When Rb-site Ba in Rb2Ag4S3 [No. 12] is calculated with hybrid DFT (HSE06), the trap level E_t − E_v (+/0) is 0.92 eV and the trap depth E_c − E_t (+/0) is 0.02 eV.
When a Ru interstitial in α-germanium telluride is calculated with r2SCAN+rVV10 with HSE06 band edges, the zero-phonon energy for hole capture at a centre of charge -1 is 0.37 eV, the reorganisation energy λ for hole capture by a centre of charge -1 is 0.14 eV, the mean energy of the phonons coupled to hole capture by a centre of charge -1 is 12 meV, the lower bound on the HR factor for hole capture at charge -1 is 11.4, the classical energy barrier for hole capture by multiphonon emission at charge -1 is 0.09 eV and the peak photon energy emitted if hole capture by the -1 charge state is radiative is 0.23 eV.